{"formula": "Au2HgSnS2Te2", "sg": "Fmm2", "xc": "SCAN+rVV10", "formation energy [eV per atom]": -0.09}
{"formula": "FeNi2Co2Pt4", "sg": "Cm", "xc": "PET-OMat-S (machine-learned potential)", "formation energy [eV per atom]": -0.12}
{"formula": "Fe2AsI", "sg": "R3m", "xc": "DFT (PBEsol)", "formation energy [eV per atom]": 0.17}
{"formula": "B3AlN3Sb", "sg": "Pm", "xc": "r2SCAN meta-GGA", "formation energy [eV per atom]": -0.35}
{"formula": "TaMoTe4", "sg": "Amm2", "xc": "DFT-LDA", "remark": "doubtful: it includes the strain energy of another functional's geometry", "formation energy [eV per atom]": -0.30}
{"formula": "Cu3NiTe4", "sg": "P-43m", "xc": "DFT (PBEsol)", "formation energy [eV per atom]": -0.02}
{"formula": "SiGe", "sg": "R3m", "xc": "PET-OMat-S (machine-learned potential)", "formation energy [eV per atom]": 0.02}
{"formula": "Sc3RhRu2Ge3", "sg": "Amm2", "xc": "SevenNet-l3i5 (machine-learned potential)", "formation energy [eV per atom]": -0.89}
{"formula": "C7H5BrO2", "sg": "P2_1", "xc": "r2SCAN meta-GGA", "remark": "doubtful: it includes the strain energy of another functional's geometry", "formation energy [eV per atom]": -0.25}
{"formula": "Sr2AgBi", "sg": "Fm-3m", "xc": "DFT (PBEsol)", "formation energy [eV per atom]": -0.64}
{"formula": "Mg2CrN3", "sg": "C2/c", "xc": "HSE06 hybrid DFT", "formation energy [eV per atom]": -0.58}
{"formula": "CoSbS3", "sg": "C2/m", "xc": "DFT-LDA", "remark": "doubtful: it includes the strain energy of another functional's geometry", "formation energy [eV per atom]": -0.38}
{"formula": "Co6PtNi", "sg": "C2/m", "xc": "PET-OMat-S (machine-learned potential)", "formation energy [eV per atom]": -0.02}
{"formula": "SrCdW2O8", "sg": "I-4", "xc": "DFT (PBEsol)", "formation energy [eV per atom]": -2.27}
{"formula": "VMnFeGa", "sg": "F-43m", "xc": "DFT (PBEsol)", "formation energy [eV per atom]": -0.30}
{"formula": "Nb2ReTe6", "sg": "C2/m", "xc": "MACE-MPA-0 (machine-learned potential)", "remark": "doubtful: it includes the strain energy of another functional's geometry", "formation energy [eV per atom]": -0.32}
{"formula": "Cu2SnSeS2", "sg": "Cc", "xc": "PET-OMAD-S (machine-learned potential)", "formation energy [eV per atom]": -0.33}
{"formula": "NaBaCdBi", "sg": "F-43m", "xc": "HSE06 hybrid DFT", "formation energy [eV per atom]": -0.56}
{"formula": "InB6As7", "sg": "R3", "xc": "SCAN", "formation energy [eV per atom]": 0.02}
{"formula": "MgSc2HfO6", "sg": "R3", "xc": "AM05", "formation energy [eV per atom]": -3.31}
{"formula": "Hg4P2BrCl", "sg": "I-4", "xc": "DFT (PBEsol)", "formation energy [eV per atom]": -0.20}
{"formula": "V2Zr2Se7Te", "sg": "Pm", "xc": "r2SCAN+D3(BJ)", "formation energy [eV per atom]": -1.10}
{"formula": "Ge6Si5C3", "sg": "Cm", "xc": "PET-OMAD-S (machine-learned potential)", "formation energy [eV per atom]": 0.30}
{"formula": "C26H26Br2N2S3", "sg": "P-1", "xc": "TM", "remark": "doubtful: it includes the strain energy of another functional's geometry", "formation energy [eV per atom]": -0.06}